When a Si dangling bond (backed by three N) with Sb in place of the Si near the interface of Si3N4 on the polar faces of GaN (5.1 Å into the amorphous Si3N4 from interface 2, the N face, (000-1), of GaN against Si3N4) is calculated with HSE06 hybrid DFT (remark: one site in one model; not checked against measurements), the passivation reaction energy (negative if exothermic) exchanging atoms with rhombohedral Sb and Si (Fermi level at mid-gap of GaN) is 1.57 eV. We ran HISS on an Sb atom on the Si site of a Si dangling bond backed by three N, near the interface of Si3N4 on the polar faces of Al0.25Ga0.75N (N-face (000-1) Al0.25Ga0.75N/a-Si3N4 interface 2, 5.1 Å into the Si3N4) (remark: one site in one model; its depth differs with its charge; not checked against measurements) and found that its passivation reaction energy (negative if exothermic) exchanging atoms with rhombohedral Sb and Si (Fermi level at mid-gap of Al0.25Ga0.75N) is 1.84 eV.